LDA predicts that the Zr_Nb defect (site 1 of 2) in Nb3S4 (niobium sulfide) (space group P-3m1) (on 1 of 12 sublattice sites) has a DOS near E_F (about ±0.4 eV) of 0.307 states/eV per atom.
MS1 predicts that the Co_Ir defect in intermetallic Y3Ir2Pd (space group Cmmm) (dopant: Co, 12.5%) (remark: doubtful: the run may have ended in a false, metastable or unconverged electronic or spin state) has a DOS near E_F (about ±0.4 eV) of 0.487 states/eV per atom, a total magnetic moment per cell of 0.000 μ_B and a largest local spin magnetic moment μ_spin of 0.000 μ_B.
vdW-DF3-opt2 predicts that the Mo_Rh defect in L12 TaRh3 (on 1 of 24 sublattice sites) has a DOS near E_F (about ±0.4 eV) of 0.644 states/eV per atom.
HISS predicts that LaGa2Ge2 (lanthanum gallium germanide) (space group P-3m1) has a DOS near E_F (about ±0.4 eV) of 0.253 states/eV per atom.
r2SCAN+D3(BJ)-ATM predicts that the Al_Ga defect (site 3 of 4) in intermetallic Mg2ZnGa9 (space group P4/mmm) (on 1 of 18 sublattice sites) has a DOS near E_F (about ±0.4 eV) of 0.318 states/eV per atom.
vdW-DF-C09 predicts that intermetallic TaMo10 (space group C2/m) has a DOS near E_F (about ±0.4 eV) of 0.606 states/eV per atom.
optB86b-vdW predicts that intermetallic YScPt2 (space group P21/m) has a DOS near E_F (about ±0.4 eV) of 0.550 states/eV per atom.
PBEsol gives the Cr_Mo (q = 0) defect (next to 2 Cr, 8 Ir and 2 Mo) in intermetallic Mo2CrIr5 (space group Amm2) (32-atom host supercell) a DOS near E_F (about ±0.4 eV) of 0.709 states/eV per atom.